DFT results

## orthorhombic GeSi2O6 in C222, no. 21, ε_biax = -1.6% in the (010) plane
GGA-PBEsol results
energy relative to the unstrained cell: 4.164 meV/atom
mean in-plane stress, positive in tension: -2.679 GPa

## monoclinic PdFe in C2/m, no. 12
PET-OMat-S (machine-learned potential) results
remark: without LO-TO splitting
top optical phonon: 271 cm⁻¹